Calculated properties

When orthorhombic La2CuTe (space group #63) is calculated with r2SCAN+rVV10, the N(EF) including spin-orbit coupling is 0.63 per eV per atom. We ran r2SCAN on hexagonal MgAl11 (space group #191) and found that its closest Al–Al contact distance is 2.61 Å and its closest Mg–Mg contact distance is 2.85 Å.